DFT results

Within optB88-vdW//rev-vdW-DF2, NH<sub>3</sub>* → NH<sub>2</sub>* + H* on Ru(10-15) precovered with 0.6 cymene nm⁻² (1.69 nm² cell, cymene: p-cymene) (remark: the same calculation in rev-vdW-DF2 missed its lab check on clean surfaces' barriers; the barrier may be too high, as the path starts above the reactants' lowest state; the search may have missed a lower arrangement of the layer; the clean surface's cell may differ in width) is found to have a TS energy shift, covered minus clean surface, gas-referenced of 0.11 eV. Within optB88-vdW//rev-vdW-DF2, the reaction Al(CH3)2Cl* → Al(CH3)2* + Cl* on Al/Ni-terminated NiAl(110) precovered with 3.0 (EtCp) per nm² (1.64 nm² cell) (remark: the same calculation in rev-vdW-DF2 missed its lab check on clean surfaces' barriers; getting through the layer probably has a higher barrier; it binds differently on the clean surface; the clean surface's cell may differ in width) is found to have a TS energy shift, covered minus clean surface, gas-referenced of 1.11 eV. the reaction CH3CH(CH3)OH* → CH3CH(CH2)OH* + H* on Mo(110) precovered with 1.7 PhEt per nm² (1.75 nm² cell, PhEt: ethylbenzene) was studied in rev-vdW-DF2 (remark: this method missed its lab check on clean surfaces' barriers; the search may have missed a lower arrangement of the layer; the clean surface's cell may differ in width), where its TS energy shift, covered minus clean surface, gas-referenced equals 0.28 eV. the reaction Ni(dmap)2* → Ni(CH3N(CH3)CHCH(CH3)O)(dmap)* + H* on Ni/Si-terminated NiSi(111) precovered with 5.2 Cl per nm² (1.54 nm² cell, dmap: 1-dimethylamino-2-propoxide) was studied in r2SCAN+rVV10//rev-vdW-DF2 (remark: the same calculation in rev-vdW-DF2 missed its lab check on clean surfaces' barriers; the layer rearranges into a higher form than its reference, and a lower one may exist; the search may have missed a lower arrangement of the layer; the clean surface was searched harder than the layer), where its TS energy shift, covered minus clean surface, gas-referenced equals 1.17 eV. Rh(acac)(CO)<sub>2</sub>* → Rh(CO)<sub>2</sub>* + acac* on Rh(111) with 15.9 Zn per nm² preadsorbed (1.57 nm² cell, acac: acetylacetonate) was studied in rev-vdW-DF2 (remark: this method missed its lab check on clean surfaces' barriers; the saddle is mainly another motion than the bond's breaking; it binds differently on the clean surface), where its TS energy shift, covered minus clean surface, gas-referenced equals 1.66 eV. Within rev-vdW-DF2, the reaction SiCl* → Cl* + Si* on Si-terminated NiSi2(111) precovered with 15.6 Si per nm² (1.15 nm² cell) (remark: this method missed its lab check on clean surfaces' barriers; the barrier may be too high, as the path starts above the reactants' lowest state) is found to have a TS energy shift, covered minus clean surface, gas-referenced of 0.84 eV. Within rev-vdW-DF2, H loss from adsorbed Si<sub>3</sub>H<sub>8</sub> to give SiH<sub>3</sub>SiHSiH<sub>3</sub>* and H* on the Co/Si termination of CoSi(100) after preadsorption of 4.3 PF<sub>3</sub>/nm² (1.17 nm² cell) (remark: this method missed its lab check on clean surfaces' barriers; the clean surface's value is doubtful; further bonds break past the saddle) is found to have a TS energy shift, covered minus clean surface, gas-referenced of 3.28 eV. *(CH3)2NNH2 → *CH3N(CH2)NH2 + *H on NH*-precovered Ir(111), 7.8 NH* nm⁻² (1.03 nm² cell) was studied in RPBE//rev-vdW-DF2 (remark: the layer has a lower arrangement that the search missed; it binds differently on the clean surface), where its TS energy shift, covered minus clean surface, gas-referenced equals 1.61 eV. Within r2SCAN+rVV10//rev-vdW-DF2, the reaction AlH3(N(CH3)3)* → AlH2(N(CH3)3)* + H* on Al-terminated θ-CuAl2(001) precovered with 2.2 Me-amd per nm² (1.83 nm² cell, Me-amd: N,N'-dimethylacetamidinate) (remark: the same calculation in rev-vdW-DF2 missed its lab check on clean surfaces' barriers; the layer has a lower arrangement that the search missed; the layer rearranges into a higher form than its reference, and a lower one may exist; the clean surface's cell may differ in width) is found to have a TS energy shift, covered minus clean surface, gas-referenced of 0.78 eV. Within optB88-vdW//rev-vdW-DF2, the surface reaction of adsorbed WOCl<sub>4</sub> with adsorbed H, giving adsorbed WOCl<sub>3</sub> and HCl, on Si-terminated tetragonal WSi<sub>2</sub>(112) carrying 7.2 pre-adsorbed H per nm² (1.24 nm² cell) (remark: the same calculation in rev-vdW-DF2 missed its lab check on clean surfaces' barriers; the barrier may be too high, as the path starts above the reactants' lowest state; the layer rearranges into a higher form than its reference, and a lower one may exist; the clean surface's value is doubtful; the barrier may be too low, as DFT didn't follow the whole path; the clean surface was searched harder than the layer; DFT didn't follow the whole path; further bonds break past the saddle) is found to have a TS energy shift, covered minus clean surface, gas-referenced of 1.17 eV. Within r2SCAN+rVV10//rev-vdW-DF2, the reaction CoCp(CO)2* → Co(CO)2* + (Cp)* on Si-terminated CoSi2(111) precovered with 6.1 Co per nm² (1.49 nm² cell) (remark: the same calculation in rev-vdW-DF2 missed its lab check on clean surfaces' barriers; may include the slab's own magnetism; DFT didn't follow the whole path; the clean surface's value is doubtful) is found to have a TS energy shift, covered minus clean surface, gas-referenced of -1.83 eV. the reaction Ti(N(CH3)2)4* → Ti(CH3NCH2)(N(CH3)2)3* + H* on Si-terminated C54-TiSi2(111) precovered with 8.8 Si per nm² (1.82 nm² cell) was studied in rev-vdW-DF2 (remark: this method missed its lab check on clean surfaces' barriers; the search may have missed a lower arrangement of the layer; the clean surface was searched harder than the layer; it binds differently on the clean surface), where its TS energy shift, covered minus clean surface, gas-referenced equals 0.06 eV. the reaction Al(CH3)2Cl* → Al(CH3)Cl* + CH3* on Al-terminated γ-TiAl(110) precovered with 4.4 N(CH3)2 per nm² (1.37 nm² cell) was studied in RPBE//rev-vdW-DF2 (remark: it binds differently on the clean surface), where its TS energy shift, covered minus clean surface, gas-referenced equals 3.21 eV.